First-principles data

* unsupported 6-cation-layer (001) slab cleaved from ferroelectric o-Hf0.5Zr0.5O2 (Pca21), polar axis c, Hf and Zr in alternate planes, 1×2 cell, with 2 × (OH⁻ added on the positive face and H⁺ added on the negative face), doped with 1 N for O and 1 F for O per 53 Å² cell, dopants in the outermost cation layer at the polarization's positive face: r²SCAN+rVV10 (remark: not checked against measurements; includes a lasting rearrangement of the host) distance between the closest pair of F and N atoms 3.03 Å, average bond vector change in regions remote from the dopants 0.00 Å
* unsupported 6-cation-layer (001) slab cleaved from ferroelectric o-HfO2 (Pca21), polar axis c, 1×2 cell, with 2 × (OH⁻ added on the positive face and H⁺ added on the negative face), doped with 1 N for O and 1 F for O per 52 Å² cell, dopants in the outermost cation layer at the polarization's positive face: r²SCAN+rVV10 (remark: not checked against measurements; includes a lasting rearrangement of the host) distance between the closest pair of F and N atoms 2.93 Å, average bond vector change in regions remote from the dopants 0.00 Å